Compound	Space group	Case	Theory	Remark	Result
CH3NH* → CH3* + NH* on Si-terminated NiSi2(111)	-	-	rev-vdW-DF2	this method missed its lab check	barrier height from the adsorbed reactant to the transition state 2.58 eV
Al adatom on Al/Y-terminated D019 Al3Y(10-10)	-	most stable termination, unreconstructed	PBEsol + transition-state theory with r2SCAN vibrations	the same calculation in r2SCAN missed its lab check on pure metals' adatoms	log10 of the defect diffusion coefficient in cm²/s at 300 °C perpendicular to [001] -21.4; log10 [δ_sD_s (cm³/s)] across [001], 100 °C, stoichiometric compound -44.0; log10 [δ_sD_s (cm³/s)] across [001], 300 °C, stoichiometric compound -31.6; log10 [δ_sD_s (cm³/s)] across [001], 400 °C, stoichiometric compound -28.2
monoclinic P21/c polymorph of ZrO2 doped with aluminum (12.5% of metal sites, each cation plane normal to the polar phase's b axis filled before the adjacent one is started) and compensated by oxygen vacancies (3.12% of oxygen sites)	-	fully relaxed Zr28Al4O62 supercell	DFT-PBEsol	not checked against measurements	smallest pseudocubic lattice constant 5.111 Å; intermediate edge length of the pseudocubic cell 5.146 Å; longest pseudocubic lattice constant 5.305 Å
Ge(100)-(2×1), with one Cl on each dimer atom	-	recoil ejection of GeCl from the surface, kick along the outward normal to the group GeCl as a whole, which has 3 Ge-Ge bonds to the surface and whose Ge lies 2.03 Å below the highest atom, 1.28 nm² cell at 0 K, one trajectory after a recoil of 6.496 eV	r2SCAN molecular dynamics	-	potential energy change at 168.67 fs 4.69 eV; potential energy change at 213.33 fs 4.94 eV
aqueous cleavage of the Si-Cl bond of Si(OSiH3)3-Cl (a cluster model of SiO2 with leftover Cl) by F⁻	-	1 M etchant, 3 more waters treated explicitly, associative channel	ωB97M-V/SMD//B3LYP-D4	this method missed its lab check	E_elec(RC) rel. to isolated reactants -29.8 kJ/mol; E_el(TS1, Si-F formation) − E_el(separated reactants) -50.8 kJ/mol; E_elec rel. to isolated reactants (INT, adduct) -85.6 kJ/mol; second-step (Si–Cl bond scission) transition-state electronic energy relative to the reactants at infinite separation -71.9 kJ/mol; ΔE_el(separated reactants → product complex) -130.4 kJ/mol
bare Pt(111)	-	reaction RuO4 → RuO3* + O* (dissociative adsorption), 1.07 nm² cell	r2SCAN+rVV10	this method missed its lab check on barriers; its electronic state is in doubt	E_TS − E(separated reactants) -1.75 eV; E_a,rev 0.64 eV
cobalt monosilicide	P213, cubic	H substituting for Si in an off-center position	DFT-r2SCAN	it's magnetic in only some functionals	relaxation volume in a 216-site supercell -0.8 Å^3; separation between the defect atom and its nearest Co neighbour 1.70 Å; off-centre displacement of the H defect atom from its site 1.05 Å; net atomic charge of the H defect atom from Bader analysis -0.21 e
gaseous FeH(CO)3⁻	-	triplet, anion of: tricarbonylhydridoiron	r2SCAN-D4//ωB97X-D3(BJ)	the singlet is spin-contaminated, so the true gap may differ much; a ground state's spin is unsure	electronic energy of the singlet state with respect to the triplet state 0.09 eV
a-InGaO (In:Ga = 3:1)	-	O atom (neighbours In at 2.02 Å (which has 6 O), In at 2.04 Å (5 O), In at 2.06 Å (4 O); 2.4 Å from the defect) at interstitial H (charge -1; as H on metal; nearest metals In at 1.9 Å, In at 2.0 Å, In at 3.2 Å, In at 3.4 Å and In at 3.5 Å)	DFT-r2SCAN	such values missed their lab check; a learned potential made the glass; usually not the lowest form at this charge	¹⁷O quadrupolar coupling constant C_Q 5.57 MHz; η (EFG) 0.41
bare TiN(100)	-	MoCl5 adsorbed on a full inhibitor layer of bis(dimethylamino)dimethylsilane (bound by SiMe2(NMe2)2 → SiC4H12N* + C2H6N*; 1.1 per nm²), less one molecule per cell,, 1.78 nm² cell	transition-state theory on r2SCAN+rVV10	not checked against measurements; with estimated vibrations	activation energy for molecular desorption from the Arrhenius equation at 400 °C 6.74 eV; log₁₀ of the Arrhenius prefactor for desorption of the intact molecule, in s⁻¹, at 400 °C 19.3; log10 of the rate constant for non-dissociative desorption in s⁻¹ at 250 °C -45.6; log10 of the rate constant for non-dissociative desorption in s⁻¹ at 400 °C -31.2; log10 of the rate constant for non-dissociative desorption in s⁻¹ at 550 °C -22.0
bare α-Al2O3 (0001) substrate	-	C atom (bonded to 3 C and Ru; one of 2 alike) of intact adsorbed Ru(EtCp)2, surface coverage 0.73 nm⁻²	r2SCAN on r2SCAN+rVV10 geometries	-	Bader charge on C in the ground state -0.07 e; Q_Bader of C (final state, incl. core-hole charge) -1.22 e; Bader electrons gained by the adsorbate upon core-hole creation (overestimates the charge transfer) 0.10
amorphous TiO2 with 4.1 OH per nm²	-	tetrakis(dimethylamido)titanium adsorbed on a full inhibitor layer of butanethiol (bound by BuSH + OH* → C4H9S* + H2O; 2.7 per nm²), less one molecule per cell,, 1.46 nm² cell, gas at 10 Pa	transition-state theory on rev-vdW-DF2//r2SCAN+rVV10	not checked against measurements; one patch of a glass that a learned potential made; with estimated vibrations	log10 of the equilibrium fractional coverage by the intact molecule at 250 °C, ignoring reactions -4.0
reaction NbCp(CO)3* → NbCp(CO)2* + CO* on Si-terminated NbSi2(10-12)	-	-	rev-vdW-DF2	this method missed its lab check; the surface itself rearranges; the barrier may be too low, as DFT didn't follow the whole path; the barrier may be far too high, as the path may not begin at the reactant's lowest pose; an earlier saddle may be higher	barrier height from the adsorbed reactant to the transition state 0.45 eV
an isolated pair of neutral Mo and Te atoms	-	lowest electronic state found, relative to the separate atoms	scalar-relativistic CCSD(T)	not checked against measurements	interatomic potential at 1.4 Å 52.21 eV; interatomic potential at 1.5 Å 34.43 eV; interatomic potential at 1.6 Å 21.60 eV; interatomic potential at 1.8 Å 7.262 eV; interatomic potential at 2 Å 1.090 eV; interatomic potential at 2.2 Å -1.520 eV
amorphous InGaZnO_x (In/Ga/Zn molar ratio 2/1/1)	-	O atom (bonded to 3 In and 1 Zn; 2.71 Å from the defect) at interstitial H (charge -1; as H on metal; nearest metals Zn at 1.7 Å, Zn at 1.8 Å, In at 2.1 Å, In at 3.1 Å and In at 3.3 Å)	LAK on r2SCAN geometries	such values missed their lab check; a learned potential made the glass; usually not the lowest form at this charge	¹⁷O quadrupolar coupling constant C_Q -2.86 MHz
amorphous InGaZnO4	-	O atom (bonded to 2 In and 1 Ga; 3.71 Å from the defect) at an O vacancy holding two H (charge +2; as one H on metal and a hydroxyl; the missing O was bonded to 2 In, 1 Ga and 1 Zn; nearest metals In at 2.0 Å, Zn at 2.1 Å, Ga at 2.3 Å, In at 2.8 Å and Zn at 3.2 Å)	LAK on r2SCAN geometries	such values missed their lab check; a learned potential made the glass	¹⁷O quadrupolar coupling constant C_Q 5.01 MHz
solid Co(tBu-amd)2	-	molecular crystal, space group Aea2, 2 formula units per primitive cell	rev-vdW-DF2	this method missed its lab check on differences between like compounds; this functional's sublimation energies depend on the pseudopotentials	static energy of sublimation ΔE_sub, phonons and molecular vibrations excluded 127.8 kJ/mol; Δ_subH at 298 K 121.9 kJ/mol; rigid-molecule static sublimation energy (in-crystal molecular geometry) 136.9 kJ/mol; conformational energy change from the in-crystal to the relaxed gas-phase geometry -9.2 kJ/mol
freestanding (001)-oriented HfO2 thin film 12 cation layers thick, cut from the ferroelectric orthorhombic Pca2_1 phase	-	c as the polar axis, unpassivated, surface polarity assigned as cleaved	one-shot HSE06 on r2SCAN+rVV10 orbitals and geometries	not checked against measurements; the film left that phase as it relaxed, and what it became depends on the search; the phase may yet survive in DFT; a lower form may have been missed; the k-mesh can miss a band edge	IP of the P+ surface 8.24 eV; ionisation energy at the polarisation's negative face 8.23 eV; χ (P⁺ surface) 2.79 eV; EA of the negatively polarized surface 2.78 eV; calculated energy band gap (counting any surface states) 5.45 eV
(2×1)-reconstructed Si(100) surface with each dimer atom capped by one H	-	surface Si atom (bonded to H and 2 Si, and to Ga of the adsorbate; 0.2 Å above the adsorbate-free surface's top heavy atom) beside reacted GaMe3 (split into C2H6Ga (on Si) and CH3 (on Si)), surface coverage 0.85 nm⁻²	PBEsol ΔSCF on r2SCAN+rVV10 geometries	its lab check passed, but had no case like this; other products may be lower	BE(Si 2p3/2) relative to E_vac of the surface prior to adsorption (single-line experimental calibration) 103.96 eV; Si 2p3/2 CLS relative to the substrate component -0.03 eV
overall reaction MoCl4(g) + 2 HCOOH(g) → Mo(s) + 2 CO2(g) + 4 HCl(g)	-	-	CCSD(T) with measured sublimation enthalpies	-	reaction enthalpy at 298 K -0.90 eV
freestanding (011)-oriented ZrO2 thin film 8 cation layers thick, cut from the ferroelectric orthorhombic Pca2_1 phase	-	4 adsorbed H2O per face in a 38 Å² cell, negative face given 1 H⁺ taken from the positive face, polar direction c	r2SCAN+rVV10	not checked against measurements	⟨q_Bader⟩ of cations in cation layer 1 (numbered from the surface that P points to) 2.67 e; ⟨q_Bader⟩ of cations in cation layer 2 (numbered from the surface that P points to) 2.69 e; ⟨q_Bader⟩ of cations in cation layer 3 (numbered from the surface that P points to) 2.68 e; ⟨q_Bader⟩ of cations in cation layer 4 (numbered from the surface that P points to) 2.68 e; ⟨q_Bader⟩ of cations in cation layer 5 (numbered from the surface that P points to) 2.68 e; ⟨q_Bader⟩ of cations in cation layer 6 (numbered from the surface that P points to) 2.68 e
zinc telluride	-	complex of a N-on-Te substitution and H in an interstitial position, charge 0, C3v symmetry, local vibrational mode: the 4th highest of 5	DFT-r2SCAN	-	harmonic frequency shift on replacing the defect's hydrogen with deuterium -9.7 cm⁻¹; harmonic isotopic frequency ratio ω_H/ω_D (D substituted for the H atom of the defect) 1.027; harmonic ¹⁴N → ¹⁵N isotope shift for the defect N atom -9.9 cm⁻¹
Sc-doped polar orthorhombic Hf0.5Zr0.5O2 (Pca2₁) with Sc on 6.25% of cation sites and charge-compensating vacancies on 1.56% of O sites	-	in-plane cell vectors of the polar phase's (001) plane scaled by -2% biaxial strain, own orientation of lowest energy, one special quasi-random Hf15Zr15Sc2O63 cell	r2SCAN+rVV10	-	average volume per cation 33.39 Å^3; mean in-plane stress (tensile positive) -1.3 GPa
β-Si3N4(0001) with 6.0 NH2/nm² and 6.0 NH/nm²	-	band of the N-H stretch of weakly hydrogen-bonded NH bonded to two Si (one mode per cell) at the reacting site before the step N-MoF5* + NH3 → N-MoF4(NH2)* + HF (earlier: MoF6 binds at N-H and loses F as HF; one surface proton had also moved), A_cell = 1.5 nm²	rev-vdW-DF2	such values missed their lab check in r2SCAN+rVV10	harmonic vibrational wavenumber ν̃ 3223 cm⁻¹
Hf0.5Zr0.5O2:Mg (6.25 cat%) in the monoclinic P21/c phase with compensating V_O on 3.12% of sites	-	in-plane cell vectors of the polar phase's (111) plane scaled by 0% biaxial strain, own orientation of lowest energy, one special quasi-random Hf15Zr15Mg2O62 cell	DFT-r2SCAN	not checked against measurements; the monoclinic phase is strongly distorted	direction-averaged clamped-strain static permittivity 25.6; strain-clamped static permittivity along the film normal, long axis at ~55° and twofold axis at ~55° to the normal, normal within its acute angle 22.4; ε_∞ (mean) 4.57; smallest eigenvalue of the static ε_r tensor at zero strain change 16.8; intermediate principal component of the static permittivity tensor (clamped) 23.6; largest principal static ε_r at constant strain 36.3
reaction IrF* → Ir* + F* on Ir(211) precovered with 5.5 F per nm²	-	lateral cell area: 1.09 nm²	harmonic transition-state theory on rev-vdW-DF2	this method missed its lab check on clean surfaces' barriers; the barrier may be too high, as the path starts above the reactants' lowest state; may be too fast, as any rise to the separated fragments isn't counted	lg(k_fwd/s⁻¹) at 200 °C -5.1; lg(k_fwd/s⁻¹) at 300 °C -2.1; lg(k_fwd/s⁻¹) at 400 °C 0.0
interstitially incorporated Mg in amorphous AlN	-	defect charge +2, ensemble average over cells	DD-PBE0 on r2SCAN geometries	not checked against measurements; a learned potential made the glass	barrier to diffuse 10 Å from its lowest-energy site 2.76 eV
a-GaZnO (Ga:Zn = 1:5)	-	quenched, defect-free, sample ID 1	HSE06 ΔSCF on r2SCAN geometries	such values missed their lab check; a learned potential made the glass	average O 1s − Ga 2p core-level binding energy difference minus that of crystalline β-Ga2O3 -0.06 eV; Δ[E_B(O 1s) − E_B(Zn 2p)] (mean binding energies, relative to crystalline ZnO) -0.12 eV
gaseous ZrO2	-	name: zirconium dioxide	ωB97M-V//ωB97X-D3(BJ)	not checked against measurements	first vertical ionization energy 9.23 eV; electron affinity at the fixed neutral geometry 1.48 eV; adiabatic electron affinity 1.54 eV; anion vertical detachment energy 1.61 eV
SiBrCl adsorbate on the Si termination of hexagonal MoSi2(10-11)	-	-	RPBE//rev-vdW-DF2	the same calculation in rev-vdW-DF2 missed its lab check; some starts fell apart, so it may be short-lived	formation energy referenced to gas-phase HCl, SiH4, HBr and H2 -1.71 eV
Si–N bond cleavage by F⁻ in the silicon nitride cluster model Si(OH)3-NH2 in aqueous solution	-	1 further explicit water, etchant at 1 mol/L, associative path	LC-ωPBE-D3(BJ)/SMD//B3LYP-D4	this method missed its lab check; in ωB97M-V/SMD it lies below a neighboring minimum, so is no barrier from that side; with so few waters the separated reactants lie too high, so the etchant seems too reactive	ΔG(separated reactants → H-transfer TS3) at 25 °C 8.4 kJ/mol
gaseous SiFCl	-	name: chlorofluorosilylene	ωB97M-V without VV10//ωB97X-D3(BJ)	-	dipole moment μ 1.21 D; isotropic static electronic polarizability 6.47 Å^3